Simulation summary

Formula; Symmetry; Case; Method; Result
Ag1 Cu4 Yb1; F-43m; -; r2SCAN; "states at the Fermi level per eV per atom of its element (Yb 5d) 1.10; states at the Fermi level per eV per atom of its element (Yb 4f) 1.15; states at the Fermi level per eV per atom of its element (Cu 3d) 0.14; states at the Fermi level per eV per atom of its element (Ag 4d) 0.030"
O9 Sb2 Sr4; P2_1/c; -; r2SCAN; "nearest neighbours (Sb–O) 1.91 Å; nearest neighbours (Sr–O) 2.36 Å"
C5H7N3; P2_12_12_1; -; r²SCAN+rVV10; "hole mass (along c) 3.9 m_e; hole mass (along b) 6.7 m_e; hole mass (along a) 7.6 m_e"
Al1 La1 Mg1; P-62m; -; r2SCAN; "shear modulus 34.7 GPa; Young's modulus 84.2 GPa; Poisson ratio 0.21; density 3.92 g/cm³; hydrostatic bulk modulus 48.7 GPa; universal anisotropy index 0.48"
Mn1 Pb4 S5; I4; -; r²SCAN+rVV10 shifted to the HSE06 gap; "refractive index at 589 nm (across c) 4.20; refractive index at 589 nm (along c) 4.14"
Ce1 Cu2 Si2; I4/mmm; -; r2SCAN; "mean Bader basin volume (Ce) 19.5 Å³; mean Bader basin volume (Cu) 13.9 Å³; mean Bader basin volume (Si) 17.3 Å³"
C1 Ca2 Ge1 Ni6; R-3m; -; r2SCAN; "nearest neighbours (Ni–C) 1.88 Å; nearest neighbours (Ni–Ge) 2.39 Å; nearest neighbours (Ca–Ni) 2.85 Å"
Ge2 O7 Sn2; P-1; -; r2SCAN; "bulk over shear modulus 2.04; longitudinal sound speed 5.03 km/s; transverse sound speed 2.74 km/s; mean sound speed 3.05 km/s; Debye temperature 381 K; minimum lattice thermal conductivity 1.0 W/(m K)"
As1 Se1 Sm1; P4/nmm; -; r2SCAN; "mean Bader charge (Sm) 1.78 e; mean Bader charge (As) -0.56 e; mean Bader charge (Se) -1.22 e"
F1 Mn1 O3 Sr2; P4/nmm; -; HSE06; calculated band gap 2.79 eV
Na2Ca3PuS6; C2/m; -; r2SCAN; "energy above hull 17 meV/atom; cohesive energy 4.51 eV/atom; density 3.66 g/cm³; formation energy with spin-orbit coupling -2.071 eV/atom"
CsRb2CdBr5; I4/mcm; -; r²SCAN+rVV10; "electrons per atom (filled shells, Cs 5p) 6.0; band centre from the valence band top (filled shells, Cs 5p) -6.86 eV; electrons per atom (filled shells, Rb 4p) 6.0; band centre from the valence band top (filled shells, Rb 4p) -9.50 eV; electrons per atom (filled shells, Cd 4d) 10; band centre from the valence band top (filled shells, Cd 4d) -7.62 eV"
Ir2 La4 Pt1; I-42d; Ir-193 Mossbauer data; r2SCAN; isomer shift against Ir metal (Ir) 2.94 mm/s
C12H5Cl2F4Hg2NO2; P2_1; -; r²SCAN+rVV10; "electrons per atom (filled shells, C 2p) 2.7; band centre from the valence band top (filled shells, C 2p) -4.54 eV; electrons per atom (filled shells, O 2p) 4.4; band centre from the valence band top (filled shells, O 2p) -3.23 eV; electrons per atom (filled shells, Cl 3p) 5.6; band centre from the valence band top (filled shells, Cl 3p) -1.64 eV"
MgTh8S17; C2/m; -; r2SCAN; calculated band gap 2.16 eV
Sr2In2Sn; C2/m; -; r2SCAN; "field gradient Vzz (Sn) -6.46 ×10²¹ V/m²; field gradient's asymmetry (Sn) 0.68"
zabuyelite (Li2CO3); -; -; r2SCAN; "field gradient Vzz (Li) 0.075 ×10²¹ V/m²; field gradient's asymmetry (Li) 0.90; quadrupole coupling size (Li) 0.073 MHz; highest NQR line (Li) 0.041 MHz; field gradient Vzz (C) 3.16 ×10²¹ V/m²; field gradient's asymmetry (C) 0.13"
Ba3 In3 Pd1; C2/m; -; r2SCAN; "elastic constant (C11) 38.9 GPa; elastic constant (C12) 20.7 GPa; elastic constant (C13) 18.4 GPa; elastic constant (C22) 33.3 GPa; elastic constant (C23) 23.4 GPa; elastic constant (C33) 53.9 GPa"
Hg3 K2 S8 Ta2; C2; -; r²SCAN+rVV10; formation energy -0.88 eV per atom
Ag2 S8 U3; C2/m; -; r²SCAN+rVV10; magnetisation 0.073 T
Al1 Cu1 Pd1 Rh1; F-43m; -; r2SCAN; states at the Fermi level 0.20 per eV per atom
Mg4 Sr1 Y3; P4/mmm; -; r2SCAN; "colour CIELAB (L*) 77; colour CIELAB (a*) 2; colour CIELAB (b*) 2; colour CIELAB (C*) 3"
Cs3Ge2Br3Cl4; Imm2; -; r²SCAN+rVV10; electron effective mass 0.19 electron masses
Au2 Ga3 Mg3 Pt1; P-62m; -; r2SCAN; "colour CIELAB (L*) 88; colour CIELAB (a*) 0.00; colour CIELAB (b*) 14; colour CIELAB (C*) 14"